TiHf3Se5Te3 (P3m1), +0.8% strain applied along the [1-100] axis by TASK (remark: doubtful) => density of states within about 0.4 eV of the Fermi level 0.225 states/eV per atom
PbCdCl6 (R-3) by mBEEF (remark: doubtful) => hole mass (harmonic mean over directions) 2.702 m_e
MgCdCu4P4 (C2/m) by vdW-DF-cx (remark: doubtful: it includes the strain energy of another functional's geometry) => formation energy -0.03 eV per atom
CdHgZn6Te8 (Cm), -1.5% uniaxial strain along [010] by DFT-HSE06 => calculated smallest direct gap 1.474 eV
ZrHf2S5Se (P3m1) by DFT (LDA) => formation energy -1.74 eV per atom
Ga2InMgBa (F222) by optB88-vdW (remark: doubtful: it includes the strain energy of another functional's geometry) => formation energy -0.49 eV per atom
YGa2ScN4 (Pmm2) by r2SCAN50 => calculated smallest direct gap 6.173 eV
Y2Pb (P4/nmm) by rMS-RPBEl => calculated band gap 0.00 eV